Simulation summary

Task: estimate the r²SCAN result for Al$_5$Ga$_2$As$_2$Sb$_5$ [R3m, no. 160].
Answer: electron band mass 0.12 m_e

Q: What does GGA-PBEsol give for Pb$_2$CGe [P$\bar{4}$m2, no. 115]?
A: The electronic density of states near the Fermi level (within about 0.2 eV) is 0.242 states/eV per atom, the Hill shear modulus is 19.17 GPa, the Young's modulus E in the Hill approximation is 51.84 GPa, the elastic constant C$_{11}$ is 80.11 GPa, the elastic constant C$_{12}$ is 50.73 GPa and the elastic constant C$_{13}$ is 48.22 GPa.

Q: What does r²SCAN give for InZrMg$_2$ [P4/mmm, no. 123]?
A: The phonon-induced electrical resistivity parallel to the basal plane at 300 K is 16.66 micro-ohm cm, the phonon contribution to the c-axis resistivity at 300 K is 18.05 micro-ohm cm, the electron-phonon coupling parameter is 0.195 and the electron mean free path at 300 K is 12.14 nm.

Q: What does HSE give for SnAu$_2$MgSe$_3$Te [Cm, no. 8]?
A: The calculated smallest valence-to-conduction band gap at the same k-point is 0.455 eV and the hole effective mass (harmonic mean over directions) is 0.151 m_e.